Pt2GeSi in P21/c / DFT (PBEsol) / DOS near EF (about ±0.4 eV) 0.265 states/eV per atom
1T-VTe2 in P-3m1 / DFT (LDA) (remark: doubtful: it includes the strain energy of another functional's geometry) / formation energy from the elements -0.3 eV per atom
ordered Ga0.5Al0.5N in R3m, (11-20) face, 9.4 Å slab / hybrid DFT (HSE06) / ionisation energy 6.3 eV
FeCl2 in P4_2/mnm, (100) face, 14.9 Å slab / DFT (PBE) (remark: not the ground state) / ⟨dNN⟩ 2.412 angstrom / slab thickness d between the centres of the outermost atoms 14.37 angstrom / closest atom–atom distance 2.356 angstrom
SrZnNF in P4/nmm, substitutional La impurity at the Sr site, doped with 25% lanthanum / DFT (PBEsol) / a-axis length 3.653 angstrom / unit-cell edge length c 8.439 angstrom / ⟨d⟩ from the doped site to its 4 NNs 2.423 angstrom / relative change in volume per atom 0.447 %
β-TaNO in P2_1/c, (001) face, 10.1 Å slab / PET-OMat-S+D3(BJ) (machine-learned potential) / surface energy per unit area 2.2 J m-2
tetragonal scheelite BiVO4, neutral vanadium self-interstitial, calculated in a cell of 24 atoms / DFT (r2SCAN) / largest host-atom relaxation distance 0.402 angstrom
BiSbTe3 in P2/m / PET-OMat-S+D3(BJ) (machine-learned potential) / atomic volume 33 Å3/atom